Computed values

When the Si–N scission reaction between F⁻ and a water-solvated silicon nitride cluster (Si(OH)3-NHSiH3) (extra explicit waters: 4, etchant: 1 M, mechanism: associative) is calculated with ωB97M-V/SMD//B3LYP-D4 (remark: this method missed its lab check), the electronic energy of the reactant complex relative to the separated reactants is -62.4 kJ/mol, the electronic energy of the first transition state relative to the separated reactants (Si-F forms) is -38.9 kJ/mol, the electronic energy of the first intermediate relative to the separated reactants (adduct) is -54.4 kJ/mol, the electronic energy of the second transition state relative to the separated reactants (H transfer) is -15.3 kJ/mol, the electronic energy of the second intermediate relative to the separated reactants (adduct) is -26.3 kJ/mol and the electronic energy of the third transition state relative to the separated reactants (H transfer) is -20.0 kJ/mol.

When water attack that cleaves the Sn–N bond of the oxidized tin nitride surface model SnF3-NHSn(OH)3 in an aqueous medium (neat H₂O, hydrolytic route, 3 added explicit H₂O) is calculated with ωB97M-V/SMD//B3LYP-D4 (remark: this method missed its lab check; includes the metal's uptake of water; the metal may hold too few waters; forms with a further bridge, which can be much lower, were left out), the electronic energy of the reactant complex relative to the separated reactants is -252.7 kJ/mol, the electronic energy of the transition state relative to the separated reactants (Sn-N breaks) is -170.2 kJ/mol and the electronic energy of the product complex relative to the separated reactants is -255.0 kJ/mol.

When the Si–O bond-breaking reaction between the F⁻ ion and Si(OH)3-OH under aqueous conditions (no further explicit waters, etchant at 1 mol/L, associative path) is calculated with ωB97M-V/SMD//B3LYP-D4 (remark: this method missed its lab check; with so few waters the separated reactants lie too high, so the etchant seems too reactive), the electronic energy of the reactant complex relative to the separated reactants is -58.1 kJ/mol, the electronic energy of the first transition state relative to the separated reactants (Si-F forms) is -56.6 kJ/mol, the electronic energy of the intermediate relative to the separated reactants (adduct) is -84.9 kJ/mol, the electronic energy of the second transition state relative to the separated reactants (Si-O breaks and H transfer) is -10.6 kJ/mol and the electronic energy of the product complex relative to the separated reactants is -62.3 kJ/mol.

We ran ωB97M-V/SMD//B3LYP-D4 on the silicon nitride wet-etch step in which water, aided by NH3, cleaves the Si-N bond of the model cluster Si(OH)2F-NHSiH3 in aqueous solution (extra explicit waters: 3, etchant: 1 M, mechanism: associative) (remark: this method missed its lab check) and found that its electronic energy of the reactant complex relative to the separated reactants is -57.0 kJ/mol, its electronic energy of the first transition state relative to the separated reactants (Si-O forms and H transfer) is -30.7 kJ/mol, its electronic energy of the first intermediate relative to the separated reactants (adduct) is -66.3 kJ/mol, its electronic energy of the second transition state relative to the separated reactants (H transfer) is -40.6 kJ/mol, its electronic energy of the second intermediate relative to the separated reactants (adduct) is -69.5 kJ/mol and its electronic energy of the third transition state relative to the separated reactants (Si-N breaks) is -54.9 kJ/mol.

When aq. HO2⁻ oxidation of Si(OH)3-Ge(SiH3)3 (Si-Ge bond, cluster model for SiGe) (stepwise oxidation mechanism, 3 additional explicit waters, etchant concentration 1 mol/L) is calculated with ωB97M-V/SMD//B3LYP-D4 (remark: this method missed its lab check), the electronic energy of the reactant complex relative to the separated reactants is -60.7 kJ/mol, the electronic energy of the first transition state relative to the separated reactants (Si-O forms) is -50.4 kJ/mol, the electronic energy of the first intermediate relative to the separated reactants (adduct) is -83.0 kJ/mol, the electronic energy of the second transition state relative to the separated reactants (Si-Ge breaks) is -77.8 kJ/mol, the electronic energy of the second intermediate relative to the separated reactants (with the bond broken and a new group on the center) is -120.7 kJ/mol and the electronic energy of the third transition state relative to the separated reactants (Ge-O forms and O-O breaks) is -76.2 kJ/mol.

When the attack of aqueous HF on SiH(GeH3)(OH)–H (molecular model of SiGe) with Si–H bond rupture (extra explicit waters: 3, etchant: 1 M, mechanism: associative) is calculated with ωB97M-V/SMD//B3LYP-D4 (remark: this method missed its lab check), the electronic energy of the reactant complex relative to the separated reactants is -29.8 kJ/mol, the electronic energy of the first transition state relative to the separated reactants (Si-F forms and 2 H transfers) is 0.8 kJ/mol, the electronic energy of the intermediate relative to the separated reactants (adduct) is -4.7 kJ/mol, the electronic energy of the second transition state relative to the separated reactants (Si-H breaks and H transfer) is 21.2 kJ/mol and the electronic energy of the product complex relative to the separated reactants is -107.6 kJ/mol.

When the aqueous cleavage of the Si-O bond of Si(OH)3-OC(O)CH3 (a cluster model of deposited SiO2) by water (helped by H3PO4) (extra explicit waters: 3, etchant: 1 M, mechanism: associative) is calculated with ωB97M-V/SMD//B3LYP-D4 (remark: this method missed its lab check), the electronic energy of the reactant complex relative to the separated reactants is -56.2 kJ/mol, the electronic energy of the first intermediate relative to the separated reactants (adduct) is -36.2 kJ/mol, the electronic energy of the second transition state relative to the separated reactants (H transfer) is -21.9 kJ/mol, the electronic energy of the second intermediate relative to the separated reactants (adduct) is -27.6 kJ/mol, the electronic energy of the third transition state relative to the separated reactants (Si-O breaks) is -16.0 kJ/mol and the electronic energy of the product complex relative to the separated reactants is -66.3 kJ/mol.

When the wet-etch step in which aqueous F⁻ breaks the Ga-N bond of the GaN cluster model GaCl2(H2O)-NHGa(OH)2(H2O) (microsolvated by 3 extra waters, 1 mol/L etchant, metal binds the entering ligand first) is calculated with ωB97M-V/SMD//B3LYP-D4 (remark: this method missed its lab check; includes the metal's uptake of water; the metal may hold too few waters; forms with a further bridge, which can be much lower, were left out), the electronic energy of the reactant complex relative to the separated reactants is -82.0 kJ/mol, the electronic energy of the first transition state relative to the separated reactants (Ga-F forms and 2 H transfers) is -55.9 kJ/mol, the electronic energy of the intermediate relative to the separated reactants (with the bond whole and a new group other than water on the metal) is -88.1 kJ/mol, the electronic energy of the second transition state relative to the separated reactants (Ga-N breaks) is -29.3 kJ/mol and the electronic energy of the product complex relative to the separated reactants is -106.2 kJ/mol.